DFT results

1. MgZn5S5Te (space group P3m1), neutral Zn interstitial, 48-atom cell, from the pure elements: LDA (remark: doubtful: it includes the strain energy of another functional's geometry) energy of formation 1.91 eV
2. Ge2MgSc2 (space group P4/mbm, #127), neutral C interstitial (C_i), 30-atom supercell, elemental reference states: HSE06 (remark: doubtful: it includes the strain energy of another functional's geometry) energy of formation 0.36 eV